We ran RPBE//r²SCAN+rVV10 on the reaction NH3(g) → N(surface) + 3/2 H2(g) on Ni(100) + 1.0 N/nm² (adsorbed on the bare surface) (A = 0.96 nm² per surface cell) (remark: r2SCAN+rVV10 missed its lab check; its electronic state is in doubt) and found that its mean energy change of the reaction on going from zero to this coverage is 0.25 eV.
We ran HSE06//r²SCAN+rVV10 on the reaction OH(surface) + 1/2 F2(g) → F(surface) + 1/2 O2(g) + 1/2 H2(g) on Si(100)-(2×1), with one OH and one H on each dimer, and every OH on the same side of the row, after replacing 0.8 OH per nm² by F (1.18 nm² cell) (remark: r2SCAN+rVV10 missed its lab check on metals) and found that its mean energy change of the reaction on going from zero to this coverage is -0.64 eV.
We ran rev-vdW-DF2//r²SCAN+rVV10 on the reaction H(g) → H(surface) on initially bare (111)-oriented bixbyite In2O3 after a surface uptake of 2.3 × 10¹⁴ H atoms/cm² (A = 1.78 nm² per surface cell) (remark: not checked against measurements; electrons probably enter the slab's conduction band, so it's sensitive to the cell and method) and found that its mean energy change of the reaction on going from zero to this coverage is -3.06 eV.
We ran rev-vdW-DF2//r²SCAN+rVV10 on the reaction OH(surface) + HBr(g) → Br(surface) + H2O(g) on hydroxylated wurtzite ZnO(0001), with 5.6 bridging OH per nm², after replacing 5.5 OH per nm² by Br (1.08 nm² cell) (remark: not checked against measurements; the polar slab has an unscreened field) and found that its mean energy change of the reaction on going from zero to this coverage is -1.09 eV and its avg. reaction energy, initial coverage 3.7 nm⁻², final coverage as stated is -0.81 eV.
When the reaction H(surface) + HCl(g) → Cl(surface) + H2(g) on Si0.5Ge0.5(100)-(2×1) with one H per dimer atom, after Cl substitution of 3.3 H per nm² (A = 1.23 nm² per surface cell) is calculated with RPBE//r²SCAN+rVV10 (remark: r2SCAN+rVV10 missed its lab check on metals; one random arrangement of the alloy), the mean energy change of the reaction on going from zero to this coverage is -0.66 eV and the avg. reaction energy, initial coverage 1.6 nm⁻², final coverage as stated is -0.65 eV.
When the reaction S(g) → S(surface) on Al(110) + 1.1 S/nm² (adsorbed on the bare surface) (A = 0.90 nm² per surface cell) is calculated with RPBE//r²SCAN+rVV10 (remark: r2SCAN+rVV10 missed its lab check), the mean energy change of the reaction on going from zero to this coverage is -4.49 eV.
When the reaction N(surface) + 3 HCl(g) → 3 Cl(surface) + NH3(g) on initially bare AlN(10-10), after replacing 2.2 N per nm² by 3 Cl each (A = 0.93 nm² per surface cell) is calculated with r²SCAN+rVV10 (remark: not checked against measurements), the mean energy change of the reaction on going from zero to this coverage is -5.14 eV and the avg. reaction energy, initial coverage 1.1 nm⁻², final coverage as stated is -4.82 eV.
When the reaction F(g) → F(surface) on initially bare CoSi2(111), ending in a Si-Co-Si trilayer, after adsorbing 8.2 F per nm² (1.10 nm² cell) is calculated with rev-vdW-DF2//r²SCAN+rVV10 (remark: not checked against measurements), the mean energy change of the reaction on going from zero to this coverage is -5.29 eV.